1. CH3C(O)CHCHCHC adsorbed on Rh(211): RPBE//rev-vdW-DF2 (remark: the same calculation in rev-vdW-DF2 missed its lab check) formation energy (against CH4(g), H2O(g) and H2(g)) 6.94 eV
2. O-site N dopant in a-InGaZnO4, O site, original bond lengths 1.91 Å (Ga) and 2.14, 2.26, 2.33 Å (In), Fermi energy at the CBM, relative to ½N2 and ½O2: HISS (remark: a learned potential made the glass; not checked against measurements, and a related check on crystals missed; a single hole may be bound too weakly; one site in one model) formation energy (charge 0) 5.06 eV
3. CH3CH2CH2(ads) on hex. MoSi2(10-11) (Si-term.): RPBE//rev-vdW-DF2 (remark: the same calculation in rev-vdW-DF2 missed its lab check) formation energy (against CH4(g) and H2(g)) 2.07 eV
4. N2 interstitial in amorphous Ga-Zn oxide with a cation ratio of Ga:Zn = 1:1, void-adjacent site where it sits as molecular N2 in charge state 0, neither N bonded to a metal, EF at the CBM, relative to N2 gas: HISS (remark: a learned potential made the glass; not checked against measurements; without dispersion; one site in one model) formation energy (charge 0) 0.84 eV
5. Al(C2H5)3Br(ads) on Al3Sc(111) with Al/Sc termination: optB88-vdW//rev-vdW-DF2 (remark: the same calculation in rev-vdW-DF2 missed its lab check) formation energy (against Al(s), HBr(g), CH4(g) and H2(g)) 1.16 eV
6. TiSi2 in Fddd, No. 70, Va_Ti (q = 0) center, Δμi ≤ 0 and vacancy E_f ≥ 0 as the only bounds on the rich limits, no limits from other compounds: optB86b-vdW on r2SCAN geometries (remark: not checked against measurements) formation energy (Ti-rich) 3.96 eV, formation energy (Si-rich) 2.30 eV
7. fluorine-on-oxygen substitutional defect in amorphous indium-gallium-zinc oxide (In:Ga:Zn molar ratio of 1:3:6), O site, original bond lengths 1.87 Å (Ga) and 1.97, 2.05, 2.05 Å (Zn), Fermi energy at the CBM, relative to ½F2 and ½O2: HSE06 (remark: a learned potential made the glass; not checked against measurements; one site in one model; the ion has left its site, so it's more like an interstitial near a neutral vacancy; includes a lasting rearrangement of the glass) formation energy (charge -1) 0.83 eV
8. self-trapped-hole peroxide center with net charge +2 in amorphous In-Ga mixed oxide ([In]:[Ga] = 2:1), in the few-Å vicinity of a VBM O atom, initially threefold coordinated (Ga 1.88 Å, In 2.09 Å, In 2.55 Å), electron chemical potential at the CBM, w.r.t. the pristine film: HSE06 (remark: a learned potential made the glass; not checked against measurements, and a related check on crystals missed; one site in one model) formation energy (charge +2) 2.29 eV
9. adsorbed atomic H on Co/Si-terminated, (100)-oriented CoSi predosed with Si to a coverage of 12.8 × 10¹⁴ adatoms/cm², 1.56 nm² surface supercell: RPBE//rev-vdW-DF2 (remark: the same calculation in rev-vdW-DF2 missed its lab check on clean surfaces) formation energy (against H2(g)) -0.53 eV
10. CH3C(O)2CHC(CH3)O adsorbed on the Cu(111) surface: RPBE//rev-vdW-DF2 (remark: the same calculation in rev-vdW-DF2 missed its lab check) formation energy (against CH4(g), H2O(g) and H2(g)) 8.75 eV
11. amorphous indium gallium zinc oxide (In:Ga:Zn = 2:1:2 in atomic ratio) with interstitial oxygen, at a site where it rests at charge 0 as a peroxide ion, with O bonded to Ga at 1.88 Å, Zn at 2.01 Å, and O bonded to In at 2.12 Å, Zn at 2.16 Å, In at 2.50 Å, Fermi level at the conduction band minimum, against ½O2: HSE06 (remark: a learned potential made the glass; not checked against measurements, and a related check on crystals missed; one site in one model) formation energy (charge 0) 1.01 eV, formation energy (charge -2) -0.63 eV
12. an O vacancy near the interface of amorphous Al2O3 on bixbyite In2O3(001), 5.2 Å into the amorphous Al2O3 from interface 1, at a site bonded to 3 Al, Fermi level at the VBM of bixbyite In2O3, against O2 molecules: HSE06 (remark: one site in one model; a nearby site is lower; a lower state of another sort isn't counted; not converged with the cell's size; a lower structure may be missing; not checked against measurements) formation energy (charge +2) 0.27 eV
13. fluorine-on-oxygen substitutional defect in amorphous indium-gallium-zinc oxide (In:Ga:Zn molar ratio of 3:1:1), O site with Zn–O = 1.91 Å and In–O = 2.02, 2.03 Å before defect formation, EF = E_CBM, chemical potentials from ½F2 and ½O2: HSE06 (remark: a learned potential made the glass; not checked against measurements; one site in one model) formation energy (charge +1) -1.10 eV
14. CH2C(CH2)NC(CH3)NCCH2 adsorbed on Ni-terminated δ-Ni2Si(100) (axes b < a < c): RPBE//rev-vdW-DF2 (remark: the same calculation in rev-vdW-DF2 missed its lab check) formation energy (against CH4(g), NH3(g) and H2(g)) 10.62 eV
15. CH3C(O)NC adsorbed on the Ir(111) surface: rev-vdW-DF2 (remark: this method missed its lab check) formation energy (against CH4(g), NH3(g), H2O(g) and H2(g)) 3.33 eV
16. CH3CH(CH)NC(CH3)NCH(CH3)CH3 adsorbed on the Co(0001) surface: RPBE//rev-vdW-DF2 (remark: the same calculation in rev-vdW-DF2 missed its lab check) formation energy (against CH4(g), NH3(g) and H2(g)) 10.06 eV
17. interstitial O in amorphous In-Ga-Zn oxide (In:Ga:Zn = 5:1:6), at a site where it rests at charge 0 as a peroxide ion, with O bonded to In at 2.24 Å, In at 2.31 Å, Zn at 2.42 Å, and O bonded to In at 2.20 Å, In at 2.31 Å, In at 2.35 Å, Fermi level at the conduction band minimum, against ½O2: HSE06 (relaxed in HSE06) (remark: a learned potential made the glass; not checked against measurements, and a related check on crystals missed; one site in one model) formation energy (charge 0) 0.23 eV, formation energy (charge -1) 0.05 eV, formation energy (charge -2) -1.06 eV
18. surface-bound CHCCC on aluminum-terminated Al3Ta(110): r2SCAN+rVV10//rev-vdW-DF2 (remark: the same calculation in rev-vdW-DF2 missed its lab check) formation energy (against CH4(g) and H2(g)) 7.45 eV
19. star-C4 adsorbed on Al-terminated θ-CuAl2(001), star-C4: three bare carbon atoms around a fourth: optB88-vdW//rev-vdW-DF2 (remark: the same calculation in rev-vdW-DF2 missed its lab check; the surface itself rearranges) formation energy (against CH4(g) and H2(g)) 8.16 eV
20. RuH2(PF3)* on mixed Ru/Si-terminated RuSi(110) (CsCl structure): rev-vdW-DF2 (remark: this method missed its lab check) formation energy (against Ru(s), HF(g), PH3(g) and H2(g)) -2.36 eV
21. nitrogen-on-oxygen substitutional defect in amorphous indium-gallium-zinc oxide (In:Ga:Zn molar ratio of 2:2:1), O site with Ga–O = 1.86 Å and In–O = 2.09, 2.23 Å before defect formation, EF = E_CBM, chemical potentials from ½N2 and ½O2: r2SCAN (remark: a learned potential made the glass; not checked against measurements, and a related check on crystals missed; a single hole may be bound too weakly; one site in one model) formation energy (charge 0) 4.45 eV
22. cyclo[CCHCHCHCH] adsorbed on Si-terminated HfSi(210) (axes b < c < a): r2SCAN+rVV10//rev-vdW-DF2 (remark: the same calculation in rev-vdW-DF2 missed its lab check) formation energy (against CH4(g) and H2(g)) 5.39 eV
23. Mo((CH3)3CN)(N(CH3)2) adsorbed on Si-terminated Mo3Si(110): rev-vdW-DF2 (remark: this method missed its lab check) formation energy (against Mo(s), CH4(g), NH3(g) and H2(g)) 3.22 eV
24. N(CH3)2 adsorbed on Si-terminated Mo5Si3(110): RPBE//rev-vdW-DF2 (remark: the same calculation in rev-vdW-DF2 missed its lab check) formation energy (against CH4(g), NH3(g) and H2(g)) 1.82 eV